Computed values

P(ads) on the (Al,Ru)-terminated (110) face of RuAl, 1.3 P/nm², most stable site
functional: rev-vdW-DF2
P vib. freq. (fixed host, min. of 3 modes): 104 cm⁻¹
second lowest of the three P normal-mode frequencies in a rigid host: 313 cm⁻¹
P vib. freq. (fixed host, max. of 3 modes): 360 cm⁻¹

atomic P on the TiN(100) surface, 1.4 P atoms/nm², most stable site
functional: rev-vdW-DF2
P vib. freq. (fixed host, min. of 3 modes): 122 cm⁻¹
second lowest of the three P normal-mode frequencies in a rigid host: 123 cm⁻¹
P vib. freq. (fixed host, max. of 3 modes): 421 cm⁻¹

P/Mo(111), 1.9 P/nm², most stable site
functional: rev-vdW-DF2
P vib. freq. (fixed host, min. of 3 modes): 120 cm⁻¹
second lowest of the three P normal-mode frequencies in a rigid host: 125 cm⁻¹
P vib. freq. (fixed host, max. of 3 modes): 282 cm⁻¹